## CsRbI2, (11-20) film, about 11 Å thick ({110} on the underlying cubic axes)
PBE results
unit-cell parameter a: 9.383 Å
cell parameter along the b axis: 9.404 Å
mean nearest-neighbour distance: 3.678 Å
thickness excluding van der Waals radii: 8.086 Å

## InGa2Sb2Bi (space group P3m1)
PBEsol results
unit-cell parameter a: 4.471 Å
lattice parameter c: 10.95 Å
ρ: 6.188 g/cc
mean nearest-neighbour distance: 2.688 Å
closest atom–atom distance: 2.651 Å

## LaRu2P2 (space group I4/mmm)
r2SCAN+rVV10 results
density of states within about 0.2 eV of the Fermi energy: 0.455 states/eV per atom

## W3TaS7Se (space group P3m1), P substituting for S (site 5 of 7), 4.76% P
PBE+D3(BJ) results
density of states within about 0.4 eV of the Fermi energy: 0.206 states/eV per atom

## YSc5N6(010) surface (space group Cmmm), 13.6 Å film
r2SCAN results
ionization potential (IP): 3.9 eV

## Zr2Ti3 (space group Cm), Nb substituting for Ti (site 2 of 6), 1 in 18
PBEsol results
energy of substitution: 0.2 eV

## Cu5ZnS4Te2 (space group P3m1)
LDA results
remark: doubtful: it includes the strain energy of another functional's geometry
ΔHf: -0.2 eV per atom

## In3GaSe4 (space group Cm), 2D sheet, 2 layers
PBE+D3(BJ) results
remark: doubtful
ionization potential (IP): 5.5 eV

## BiSbSeTe2 (space group P2/m), 2D sheet, 3 layers
r2SCAN results
computed band gap Eg: 0.6 eV

## Sn2PbSi (space group Pmm2)
PBEsol+D3(BJ) results
density of states within about 0.4 eV of the Fermi energy: 0.166 states/eV per atom

## Sn2ZnO3 (space group P21/m)
PBE+D3(BJ) results
B0: 31 GPa

## Si2CGe (space group Cm), neutral Ge-on-Si antisite (site 4 of 6), 36-atom cell, from the pure elements
PBEsol results
ΔEf: 0.3 eV

## CaO (space group I4/mmm), sodium incorporated on the calcium sublattice (NaCa), under +3% of biaxial strain in the (001) plane, 1 in 16
HSE06 results
remark: doubtful
net magnetic moment of the simulation cell (spin only): 0.500 μ_B
highest spin magnetic moment among all atomic sites: 0.133 μ_B

## TiVSi4(010) surface (space group Amm2), 3.5 Å film
PBEsol results
WF: 4.6 eV

## WMoS4 (space group Cm), sheet, 1 layer
PBE+D3(BJ) results
CBM depth below vacuum: 4.0 eV

## BaPbSSe(11-20) surface (space group R3m), 6.8 Å film
PBE results
ionization potential (IP): 4.1 eV

## RbKTiCl6 (space group F-43m)
r2SCAN results
computed band gap Eg: 2.5 eV

## InScTe3 (space group Cm), 2D sheet, 1 layer
PBE+D3(BJ) results
remark: doubtful
CBM depth below vacuum: 4.7 eV

## wurtzite AlAs (space group P63mc), (11-20) surface, 6.1 Å film
PBEsol results
CBM depth below vacuum: 4.5 eV
experiment: AlAs (F-43m): electron affinity = 3.5 eV (approximate value)

## M'-YTaO4 (space group P2/c), (010) surface, 5.4 Å film
PBEsol results
γ_surf: 0.7 J m⁻²

## TiOCl (space group Pmmn), 2D sheet, 1 layer
r2SCAN+rVV10 results
density of states within about 0.2 eV of the Fermi energy: 0.503 states/eV per atom

## YCu, slab cut parallel to the (110) plane, about 7 Å thick, with Sc for the outermost Y
LDA results
computed band gap Eg: 0.0 eV

## Sc3InN4 (space group C2/m), neutral scandium vacancy (VSc) (site 1 of 4), 32-atom cell, from the pure elements
PBE results
ΔEf: 8.7 eV

## SnSi3Ge4 (space group Cm), aluminum incorporated on the silicon sublattice (AlSi) (site 1 of 3), 1 in 12
r2SCAN+SOC results
density of states within about 0.4 eV of the Fermi energy: 0.101 states/eV per atom